First-principles data

transition-state theory with Eckart tunneling on ωB97M-V//ωB97X-D3(BJ) run on the gas-phase protolysis Ga(CH3)2(NH2) + NH3 → Ga(CH3)(NH2)2 + CH4 (remark: this method missed its lab check on rates) finished: log10 of the bimolecular rate constant in cm³/(molecule·s) at 100 °C (high-pressure limit) = -25.8, log10 of the bimolecular rate constant in cm³/(molecule·s) at 200 °C (high-pressure limit) = -23.3, log10 of the bimolecular rate constant in cm³/(molecule·s) at 300 °C (high-pressure limit) = -21.5, log10 of the bimolecular rate constant in cm³/(molecule·s) at 400 °C (high-pressure limit) = -20.2
transition-state theory with Eckart tunneling on PW6B95-D3(BJ)//ωB97X-D3(BJ) run on the gas-phase abstraction TiCpCl3 + GeH3 → TiCpCl2 + GeH3Cl (remark: not checked against measurements) finished: log10 of the bimolecular rate constant in cm³/(molecule·s) at 100 °C (high-pressure limit) = -13.4, log10 of the bimolecular rate constant in cm³/(molecule·s) at 200 °C (high-pressure limit) = -13.6, log10 of the bimolecular rate constant in cm³/(molecule·s) at 300 °C (high-pressure limit) = -13.7, log10 of the bimolecular rate constant in cm³/(molecule·s) at 400 °C (high-pressure limit) = -13.7
transition-state theory with Eckart tunneling on ωB97M-V//ωB97X-D3(BJ) run on ligand-exchange reaction (cod)Pt(CH3)2 + SiH(CH3)3 → (cod)PtH(CH3) + Si(CH3)4 in the gas phase, cod: 1,5-cyclooctadiene (remark: not checked against measurements; part of the path wasn't followed, so the barrier may be higher) finished: log10 of the bimolecular rate constant in cm³/(molecule·s) at 100 °C (high-pressure limit) = -27.0, log10 of the bimolecular rate constant in cm³/(molecule·s) at 200 °C (high-pressure limit) = -24.7, log10 of the bimolecular rate constant in cm³/(molecule·s) at 300 °C (high-pressure limit) = -23.2, log10 of the bimolecular rate constant in cm³/(molecule·s) at 400 °C (high-pressure limit) = -22.2
transition-state theory with Eckart tunneling on r²SCAN-D4//ωB97X-D3(BJ) run on the gas-phase oxidative addition CuI + CH3CH2I → Cu(C2H5)I2 (remark: the same calculation in ωB97M-V missed its lab check on rates; needs a change of spin, so may be far slower; may be far slower at low pressure; a path in another spin may be far faster; backside and radical paths weren't searched) finished: log10 of the high-pressure-limit rate constant (cm³ molecule⁻¹ s⁻¹) for the triplet pathway at 100 °C = -28.6, log10 of the high-pressure-limit rate constant (cm³ molecule⁻¹ s⁻¹) for the triplet pathway at 200 °C = -25.3, log10 of the high-pressure-limit rate constant (cm³ molecule⁻¹ s⁻¹) for the triplet pathway at 300 °C = -23.1, log10 of the high-pressure-limit rate constant (cm³ molecule⁻¹ s⁻¹) for the triplet pathway at 400 °C = -21.6
transition-state theory with Eckart tunneling on PW6B95-D3(BJ)//ωB97X-D3(BJ) run on gas-phase insertion MoCp2Cl2 + SiH2 → Mo(SiH2Cl)Cp2Cl (remark: the same calculation in ωB97M-V missed its lab check on rates; spin-contaminated; overstated, as the saddle lies below the reactants; may be far slower at low pressure) finished: log10 of the bimolecular rate constant in cm³/(molecule·s) at 100 °C (high-pressure limit) = -9.4, log10 of the bimolecular rate constant in cm³/(molecule·s) at 200 °C (high-pressure limit) = -9.7, log10 of the bimolecular rate constant in cm³/(molecule·s) at 300 °C (high-pressure limit) = -10.4, log10 of the bimolecular rate constant in cm³/(molecule·s) at 400 °C (high-pressure limit) = -11.0
transition-state theory with Eckart tunneling on ωB97M-V//ωB97X-D3(BJ) run on the gas-phase protolysis SnCl2F2 + HF → SnClF3 + HCl (remark: this method missed its lab check on rates) finished: log10 of the bimolecular rate constant in cm³/(molecule·s) at 100 °C (high-pressure limit) = -20.5, log10 of the bimolecular rate constant in cm³/(molecule·s) at 200 °C (high-pressure limit) = -19.0, log10 of the bimolecular rate constant in cm³/(molecule·s) at 300 °C (high-pressure limit) = -17.9, log10 of the bimolecular rate constant in cm³/(molecule·s) at 400 °C (high-pressure limit) = -17.1
transition-state theory with Eckart tunneling on ωB97M-V//ωB97X-D3(BJ) run on bimolecular gas-phase insertion step SiHCl + SiHCl3 → SiH2ClSiCl3 (remark: this method missed its lab check on rates; may be far slower at low pressure) finished: log10 of the bimolecular rate constant in cm³/(molecule·s) at 100 °C (high-pressure limit) = -17.0, log10 of the bimolecular rate constant in cm³/(molecule·s) at 200 °C (high-pressure limit) = -16.5, log10 of the bimolecular rate constant in cm³/(molecule·s) at 300 °C (high-pressure limit) = -16.1, log10 of the bimolecular rate constant in cm³/(molecule·s) at 400 °C (high-pressure limit) = -15.8
transition-state theory with Eckart tunneling on CCSD(T)//ωB97X-D3(BJ) run on SiBr2F2 + HF → SiBrF3 + HBr (gas-phase protonolysis) (remark: the same calculation in ωB97M-V missed its lab check on rates; its basis overbinds saddles with such heavy atoms, so the barrier is probably too low) finished: log10 of the bimolecular rate constant in cm³/(molecule·s) at 100 °C (high-pressure limit) = -29.5, log10 of the bimolecular rate constant in cm³/(molecule·s) at 200 °C (high-pressure limit) = -26.0, log10 of the bimolecular rate constant in cm³/(molecule·s) at 300 °C (high-pressure limit) = -23.7, log10 of the bimolecular rate constant in cm³/(molecule·s) at 400 °C (high-pressure limit) = -22.1